Calculated properties

At the rev-vdW-DF2 with HSE06 band edges level, Be on Cd's site in wurtzite CdS (P63mc) (with the pure elements as reservoirs) (remark: not checked against measurements) shows a formation energy ΔE_f with the Fermi level at the center of the bandgap of -0.67 eV and a stable charge state q at midgap E_F of 0.00 e.
At the RPBE level, one W adatom on surface-alloyed Ru(0001) (top-layer atomic ratio W:Ru = 1:3) (remark: not checked against measurements; the added element's arrangement is assumed) shows a hopping diffusion barrier E_hop along the lowest-barrier direction of 0.983 eV.
According to r²SCAN, an O atom (bonded to 2 In and 2 Zn; 3.09 Å from the defect) at an O vacancy with one H 3.7 Å away (charge -1; as H on metal; the missing O was bonded to 1 In and 2 Zn; the metals nearest to the vacant site are Zn at 1.7 Å, In at 1.8 Å, Zn at 1.8 Å, Zn at 3.0 Å and In at 3.4 Å) in amorphous In-Zn oxide (In:Zn = 2:1) (remark: not checked against measurements; a learned potential made the glass; it may ionize in a larger cell; metals trap two of the electrons, and in HSE06 such forms are almost never as stable as charge +1; without the cell's charged background, about 0.2 eV higher per unit of positive charge; with the core hole its sign may differ) has an O 1s binding energy shift without final-state effects, relative to the O average in the defect-free film of -0.01 eV and an initial-state oxygen 1s core-electron binding energy minus that of the same atom without the defect of 0.04 eV.
At the ωB97M-V//ωB97X-D3(BJ) level, an intermediate of the gas-phase reaction MoH2Cp2 + Si(CH3)(OSiH3)3 → MoH2(CH3)Cp + Si(OSiH3)3(cyclo[CHCHCHCHCH]) (singlet, whose only reacting bonds are the old Mo-C and the new Mo-C; second reactant: a molecular model of a methyl; surface modeled: a low-k organosilicate) (remark: not checked against measurements) shows a ΔH_298 with respect to the isolated reactants of 182.7 kJ mol⁻¹.
According to TASK on r2SCAN+rVV10 geometries, a shorted capacitor of wurtzite Al0.67Sc0.33N (0001) between Ti-ended TiN(111) electrodes (8 cation planes thick, ordered alloy with zigzag chains of the rarer cation, rock-salt TiN strained to fit the film, single domain, with Y in place of all the outermost cations at its top interface) (remark: not checked against measurements; the electrode is strained by up to 5.6%; an interface reacted; carriers spilled into the film in r2SCAN+rVV10, so barriers and fields reflect a pinned band edge, not the interface) has a change in mean electron barrier of both interfaces on polarization reversal (P_up − P_down) of 0.41 eV.
At the LC-ωPBE-D3(BJ)/SMD//B3LYP-D4 level, the MoO2(OH)-NHMoO2OH + HCl reaction in water (Mo–N cleavage, cluster model of an oxidized Mo nitride surface) (3 further explicit waters, etchant at 1 mol/L, its parts already together, a path on which the metal first binds the new group) (remark: this method missed its lab check; includes the metal's uptake of water; the metal may hold too few waters; forms with a further bridge, which can be much lower, were left out) shows a free energy of the pre-reaction complex with respect to the isolated reactants at 25 °C of -38.5 kJ mol⁻¹, a relative Gibbs energy of TS1 (Mo-Cl formation, 25 °C, separated reactants taken as zero) of -13.8 kJ mol⁻¹, a Gibbs free energy of the intermediate (bond intact, new non-water ligand on the metal) relative to the separated reactants at 25 °C of -34.5 kJ mol⁻¹, a free-energy change from the separated reactants to the second transition state (Mo–N bond scission accompanied by hydrogen transfer) at 25 °C of -12.4 kJ mol⁻¹ and a Gibbs free energy change from the separated reactants to the product complex at 25 °C of -93.0 kJ mol⁻¹.
According to r²SCAN, Ir migration by the vacancy mechanism in RuSi (Pm-3m) (on Si's site, paired with a vacancy of Si) has a Q_Bader(Ir), lowest-energy state of -0.43 e, a magnetic moment of Ir in the lowest-energy state of 0 μ_B, a ΔV_rel (ground state) of -1.2 Å3, a nearest iridium-ruthenium separation in the lowest-energy state of 2.57 Å and a nearest iridium-silicon separation in the lowest-energy state of 2.86 Å.
According to HISS, a substitutional Mg impurity at the In site (Mg_In) in cubic diindium trioxide (on the In site with 6 O neighbours at a mean 2.19 Å, net spin 1 μB at charge 0 and 0 μB at charge -1, in a metastable form at charge -1) (remark: the same atoms are lower as another defect; such values missed their lab check) has a PL band width W(0 K) for electron capture by the 0 state of 0.56 eV.
According to RPBE, a single Rh atom adsorbed on Pt(100) (remark: the same calculation in r2SCAN+rVV10 missed its lab check on metal adatoms; functionals disagree on its spin) has an adatom adsorption energy, E_ads = E(slab+atom) − E(slab) − E(atom) of -4.391 eV.
At the HSE06 level, a substitutional Pd impurity at the Hf site (Pd_Hf) in hafnium zirconate (P2_1) (an ordered alloy) (remark: less sure for a partly filled d or f shell; the host's gap may be too narrow) shows a (0/1-) level relative to the valence band maximum of 1.99 eV, a (0/1-) level's depth below the conduction band minimum of 3.75 eV, a (1-/2-) level relative to the valence band maximum of 2.74 eV, a (1-/2-) level's depth below the conduction band minimum of 2.99 eV, a (2-/3-) level relative to the valence band maximum of 3.78 eV and a (2-/3-) level's depth below the conduction band minimum of 1.95 eV.
According to PBEsol, Mn at the Mo/TiN coincidence phase boundary, (110) plane of Mo against the N-terminated (111) plane of TiN (one solute atom per 0.98 nm², matched at 14:13 surface cells, rotated by 0.8°, TiN strained by 0.2% and -2.7%) (remark: not checked against measurements; an idealized interface, with no sites tried inside the TiN) has a ΔE_seg for the most stable segregation site, bulk Mo substitutional reference (negative = attractive) of -0.05 eV.
At the DD-RSH-CAM level, a substitutional Sn impurity at the Mg site (Sn_Mg) in cubic MgZn3Se4 (magnesium zinc selenide) (P-43m) (an ordered alloy) (remark: a further charge may be stable) shows a maximum stable charge state of 2 e and a minimum stable charge state of 0.00 e.